Calculated properties

We ran r2SCAN+rVV10 on the (0001) facet of Ca₉Bi₃N₂ (#164) (terminated by Bi over 3 Ca) and found that its γ_surf is 0.7 J m⁻². When the (100) facet of Pb₃O₄ (#55) (terminated by 2 O over 3 Pb) is calculated with r²SCAN, the γ_surf is 0.3 J m⁻². We ran r2SCAN+U+rVV10 on the (110) facet of Fe(BF₄)₂ (#12) (terminated by F over F and B) and found that its γ_surf is 0.1 J m⁻². When the (100) surface of ZnTa2N4 (Fd-3m) (ending in half a plane of Zn over 2 N) is calculated with r²SCAN, the γ_surf is 1.4 J m⁻². We ran r²SCAN on the (001) surface of HoIr2Si2 (I4/mmm) (ending in half a plane of Ho over Si) and found that its γ_surf is 1.8 J m⁻². We ran r²SCAN on the (010) facet of Ca₅Al₂Si₃O₁₄ (#15) (terminated by 2 O (out of 8 O) over 6 O (out of 8 O) and Ca) and found that its γ_surf is 1.2 J m⁻². When the (100) facet of SmSbTe (#129) (terminated by half a layer of SmSbTe over SmSbTe) is calculated with r2SCAN+rVV10, the γ_surf is 1.0 J m⁻². We ran r²SCAN on the (0001) facet of Hf₅CN₄ (#166) (terminated by half a layer of Hf over N, Hf, N and Hf) and found that its γ_surf is 2.8 J m⁻². We ran r²SCAN on the (001) facet of MgPd₅As (#123) (terminated by half a layer of As over 2 Pd) and found that its γ_surf is 1.4 J m⁻². When the (001) facet of Nb₃P (#86) (terminated by Nb (out of NbP) over P (out of NbP) and 2 Nb) is calculated with r²SCAN, the γ_surf is 2.4 J m⁻². When the (201̄) facet of Bi₃Se₂S₂ (#12) (terminated by BiSe over S) is calculated with r2SCAN+rVV10, the γ_surf is 0.3 J m⁻². When the (10-10) surface of HoGa2 (P6/mmm) (ending in Ga over Ho) is calculated with r²SCAN, the γ_surf is 1.6 J m⁻².